compound, symmetry, functional, remark, result
Mg₈Ag₂In, C2/m, DFT (r2SCAN), -, formation enthalpy -0.05 eV per atom
K₂TlScBr₆, R3, r2SCAN+rVV10 shifted to the HSE06 gap, -, refractive index perpendicular to the c axis at 589 nm 1.90; c-axis refractive index at 589 nm 1.88
ScZrRh, Cmcm, DFT (r2SCAN), -, volume per atom 19.0 Å³/atom
ZrCu₆In₆, Immm, DFT (r2SCAN), -, reflectance (λ = 450 nm) 63 %; reflectance (λ = 550 nm) 57 %; reflectance (λ = 633 nm) 56 %; reflectance (λ = 650 nm) 56 %
V6NiAu, Pm-3, DFT (r2SCAN), -, real relative permittivity (n² − k²) at 633 nm -8.6; dielectric loss factor ε″ at 633 nm wavelength 36
Mg₄CuAu₅, P4/mmm, DFT (r2SCAN), -, worst-axis ρ0λ 11.7 ×10⁻¹⁶ Ω m²
SrPt₂O₆, P3̄1m, DFT (r2SCAN), "metallic, and in good metals electrons carry most of the heat", bulk modulus divided by modulus of rigidity 2.59; longitudinal acoustic velocity 4.52 km s⁻¹; shear sound velocity 2.28 km s⁻¹; Debye velocity 2.56 km s⁻¹; Debye temperature θD 315 K; glass limit of κ_lat 0.87 W m⁻¹ K⁻¹
Sr₃Fe₂PtO₉, P3̄m1, r2SCAN+U, -, bulk elastic modulus 158 GPa
ScZr₆In, P4/mmm, DFT (r2SCAN), -, minimum scandium–zirconium bond distance d_min 3.18 angstrom; minimum zirconium–indium bond distance d_min 3.18 angstrom; nearest-neighbour spacing d(Zr–Zr) 3.18 angstrom
CuMgTi(PO₄)₃, R3c, DFT (r2SCAN), -, ΔE_hull 53 meV atom⁻¹; E_coh per atom 5.41 eV per atom; ρ_calc 3.29 g/cm3
Ni₂MnTe₃, P2₁/m, r2SCAN+rVV10, -, saturation magnetization 0.22 T; electron spin polarisation at εF 34 %
Bi4O5Br2, P21, r2SCAN shifted to the HSE06 gap+SOC, -, photon energy hν at the 1 per micron onset of direct absorption 3.50 eV; calculated absorption onset relative to the band gap 0.22 eV; photon energy hν at the 10 per micron onset of direct absorption 3.81 eV; direct absorption coefficient at 589 nm 0.00 per μm; η_max of an ideal 0.5 μm thick solar cell (direct transitions only) 1.3 %
RbNaTl₂I₄, P2/m, r2SCAN+rVV10 shifted to the HSE06 gap, -, refractive index n along [010] at λ = 589 nm 2.13; RI at 589 nm (vibration direction 11° from a) 2.14; refractive index at 589 nm at 30° to the c axis 2.15
OsSe₂Br₁₂, C2/m, hybrid DFT (HSE06), -, calculated band gap 1.34 eV
GaIrO4, P21/c, DFT (r2SCAN), -, O 2p orbital occupancy per atom 4.8; barycentre of the filled part of the O 2p band referenced to the Fermi energy -3.98 eV
CaRh₂GaGe, P4/nmm, DFT (r2SCAN), -, Ge 4s orbital occupancy per atom 1.4; barycentre of the filled part of the Ge 4s band referenced to the Fermi energy -9.46 eV; Ge 4p orbital occupancy per atom 2.9; barycentre of the filled part of the Ge 4p band referenced to the Fermi energy -3.70 eV
ZrTi₂Al, Cmcm, DFT (r2SCAN), -, shear modulus G 54.1 GPa; modulus of elasticity 138 GPa; negative ratio of transverse to axial strain 0.28; ρ_calc 4.88 g/cm3; bulk modulus under hydrostatic loading 102 GPa; AU 0.43
ZnBeS2, Cm, DFT (r2SCAN), -, formation enthalpy -1.06 eV per atom
Ba₄Mg₂RhCu, P6̄m2, r2SCAN+rVV10, -, minimum magnesium–copper bond distance d_min 2.68 angstrom; minimum magnesium–rhodium bond distance d_min 2.68 angstrom; minimum barium–magnesium bond distance d_min 3.43 angstrom; minimum barium–rhodium bond distance d_min 3.43 angstrom
BaSrNi₂As₄, Amm2, hybrid DFT (HSE06), -, calculated band gap 0.00 eV
Cr₇(PO₄)₆, P1̄, r2SCAN+U, -, shear modulus G 68.8 GPa; modulus of elasticity 178 GPa; negative ratio of transverse to axial strain 0.29; ρ_calc 3.83 g/cm3; bulk modulus under hydrostatic loading 140 GPa; AU 1.1
Ac3I2O10, I4/mmm, DFT (r2SCAN), -, Ac 6d orbital occupancy per atom 1.0; barycentre of the filled part of the Ac 6d band referenced to the Fermi energy -4.03 eV; Ac 5f orbital occupancy per atom 0.4; barycentre of the filled part of the Ac 5f band referenced to the Fermi energy -3.52 eV; I 5p orbital occupancy per atom 2.0; barycentre of the filled part of the I 5p band referenced to the Fermi energy -6.93 eV
Y₆O₅F₈, P1, DFT (r2SCAN), -, minimum yttrium–oxygen bond distance d_min 2.19 angstrom; minimum yttrium–fluorine bond distance d_min 2.23 angstrom
Ge₂VO₆, P2₁/c, r2SCAN+U, -, 300 K effective density of valence-band states NV 3.3e+20 cm^-3; VB1–VB2 splitting in the spin channel of the VBM 0.00 eV; separation of the valence-band edges of the two spin channels 1.50 eV
Y₅Rh₂Au₂, Cmce, DFT (r2SCAN), -, reflectance (λ = 450 nm) 51 %; reflectance (λ = 550 nm) 53 %; reflectance (λ = 633 nm) 56 %; reflectance (λ = 650 nm) 57 %
Sr₂GeS₄, Pnma, r2SCAN+rVV10 shifted to the HSE06 gap, -, photon energy hν at the 1 per micron onset of direct absorption 4.03 eV; calculated absorption onset relative to the band gap 0.30 eV; photon energy hν at the 10 per micron onset of direct absorption 4.24 eV; direct absorption coefficient at 589 nm 0.00 per μm; η_max of an ideal 0.5 μm thick solar cell (direct transitions only) 0.1 %
Cs₆AtBr₅, C2/m, r2SCAN+rVV10, -, mean net atomic charge of Cs from Bader analysis 0.83 e; mean net atomic charge of At from Bader analysis -0.77 e; mean net atomic charge of Br from Bader analysis -0.84 e
CaCuIrO5, P1, DFT (r2SCAN), -, Fermi-level density of states g(EF) in the presence of SOC 0.34 per eV per atom; spin-orbit-corrected cohesive energy E_coh 4.72 eV per atom
Ba₄YFe₃O₁₂, P1̄, r2SCAN+U, -, shear modulus G 32.0 GPa; modulus of elasticity 87.5 GPa; negative ratio of transverse to axial strain 0.37; ρ_calc 5.85 g/cm3; bulk modulus under hydrostatic loading 108 GPa; AU 8.5
W₆MoCr, P4/mmm, DFT (r2SCAN), -, mean net atomic charge of W from Bader analysis -0.10 e; mean net atomic charge of Mo from Bader analysis 0.18 e; mean net atomic charge of Cr from Bader analysis 0.41 e
PdIn₃, Pnma, DFT (r2SCAN), -, formation enthalpy -0.33 eV per atom
CsDy(C₂O₄)(SO₄)·H₂O, P2₁/c, r2SCAN+rVV10, -, formation enthalpy -1.94 eV per atom